Simulation summary

| crystal | symmetry | case | method | result | expt. |
|---|---|---|---|---|---|
| O3 Rb2 Sn2 | #166 | - | r2SCAN+rVV10 | theoretical density 4.78 g/cc; decomposition energy (negative if stable) -53 meV atom⁻¹; cohesive energy Ec 4.07 eV per atom | - |
| IrSbS | Pmn21 | - | r2SCAN meta-GGA | theoretical density 9.87 g/cc; decomposition energy (negative if stable) 35 meV atom⁻¹; cohesive energy Ec 4.76 eV per atom | IrSbS (tolovkite, P213): density = 10.5 g/cm³ (calculated from X-ray cell) |
| Sb2O3 | Fd-3m | - | r2SCAN+rVV10 | theoretical density 5.67 g/cc; cohesive energy Ec 4.27 eV per atom | density = 5.6 g/cm³ (senarmontite, specific gravity of mineral); Sb2O3 (phase not stated): cohesive energy = 4.0547 eV per atom (0 K) |
| Cr3 Sc2 Si4 | #62 | nonmagnetic calculation | r2SCAN meta-GGA | theoretical density 4.75 g/cc; cohesive energy Ec 4.62 eV per atom; DOS(EF) 0.341 per eV per atom | - |
| BaCaNCl | R-3m | no spin | r2SCAN+rVV10 | theoretical density 4.17 g/cc; cohesive energy Ec 4.37 eV per atom | - |
| CuAuTe | Cmcm | - | r2SCAN+rVV10 | theoretical density 9.73 g/cc; decomposition energy (negative if stable) 118 meV atom⁻¹; cohesive energy Ec 3.43 eV per atom; DOS(EF) 0.14 per eV per atom | - |
| Be1 C4 N4 Se4 Zn1 | #81 | - | r2SCAN meta-GGA | theoretical density 2.45 g/cc; decomposition energy (negative if stable) 300 meV atom⁻¹; cohesive energy Ec 4.63 eV per atom | - |
| BaSnI4 | P2/c | - | r2SCAN+rVV10 | theoretical density 4.84 g/cc; cohesive energy Ec 3.19 eV per atom | - |
| CuBe4As3 | Ibca | - | r2SCAN meta-GGA | theoretical density 4.60 g/cc; decomposition energy (negative if stable) 83 meV atom⁻¹; cohesive energy Ec 3.57 eV per atom | - |
| Ba1 Ir1 P2 Rh1 | #152 | - | r2SCAN meta-GGA | theoretical density 8.35 g/cc; decomposition energy (negative if stable) 39 meV atom⁻¹; cohesive energy Ec 5.29 eV per atom | - |
| antifluorite Li2O | - | - | DFT (PBEsol) | theoretical density 2.07 g/cc | density = 2 g/cm³ (293 K) |
| Br1 Cr1 S1 | #109 | - | r2SCAN+rVV10 | theoretical density 4.29 g/cc; decomposition energy (negative if stable) 40 meV atom⁻¹; cohesive energy Ec 3.80 eV per atom | Br1 Cr1 S1 (Pmmn): density = 4.148 g/cm³ (single crystal, 100 K, single-crystal XRD) |
| I1 Nb1 O2 | #40 | - | r2SCAN+rVV10 | theoretical density 5.42 g/cc; decomposition energy (negative if stable) -20 meV atom⁻¹; cohesive energy Ec 5.71 eV per atom | - |
| C1 Hf2 N1 Ti4 | #71 | - | r2SCAN meta-GGA | theoretical density 7.85 g/cc; cohesive energy Ec 6.29 eV per atom; DOS(EF) 0.606 per eV per atom | - |
| I6 Mn1 Tl2 V1 | #225 | - | r2SCAN+rVV10 | theoretical density 5.90 g/cc; decomposition energy (negative if stable) 124 meV atom⁻¹; cohesive energy Ec 2.85 eV per atom | - |
| Bi4 K1 Pd3 | #164 | - | r2SCAN meta-GGA | theoretical density 9.15 g/cc; cohesive energy Ec 3.10 eV per atom; DOS(EF) 0.441 per eV per atom | - |